DFT results

| Compound | Space group | Case | Theory | Zero phonon line (hole capture at charge 0) [eV] | Relaxation energy (hole capture at charge 0) [eV] | Mean phonon energy (hole capture at charge 0) [meV] | Classical barrier to nonradiative capture (hole capture at charge 0) [eV] | Emission peak if radiative (hole capture at charge 0) [eV] | Emission width at 300 K (hole capture at charge 0) [eV] |
|---|---|---|---|---|---|---|---|---|---|
| C<sub>4</sub>N<sub>4</sub>PtRb<sub>2</sub> | Imma, No. 74 | S<sub>N</sub> center, 8g (0.25, 0.53, 0.25) | r2SCAN with HSE06 band edges | 2.01 | 0.47 | 64 | 1.27 | 1.54 | 0.44 |